DFT results

When NbP₄O₁₂ (C2/c, monoclinic) is calculated with r2SCAN meta-GGA, the c_v at 298 K is 0.642 J g⁻¹ K⁻¹.
We ran r²SCAN+rVV10 on ordered CaTe₀.₅Se₀.₂₅S₀.₂₅ (P2/m, monoclinic) and found that its c_v at 298 K is 0.361 J g⁻¹ K⁻¹.
When Ba2Sn3S8 (C2/m) is calculated with r²SCAN+rVV10, the c_v at 298 K is 0.338 J g⁻¹ K⁻¹.
We ran r2SCAN meta-GGA on LuCu₂O₄ (C2/c, monoclinic) and found that its c_v at 298 K is 0.368 J g⁻¹ K⁻¹.
We ran r2SCAN meta-GGA on La₂ZrO₅ (Pnma, orthorhombic) and found that its c_v at 298 K is 0.367 J g⁻¹ K⁻¹.
When Rb₂Na₄Co₂O₅ (P4₂/mnm, tetragonal) is calculated with r²SCAN+U, the c_v at 298 K is 0.617 J g⁻¹ K⁻¹.
When RbNbO3 (P-1) is calculated with r2SCAN meta-GGA, the c_v at 298 K is 0.437 J g⁻¹ K⁻¹.
When Sc(TeO₃)F (Pnna, orthorhombic) is calculated with r2SCAN meta-GGA, the c_v at 298 K is 0.492 J g⁻¹ K⁻¹.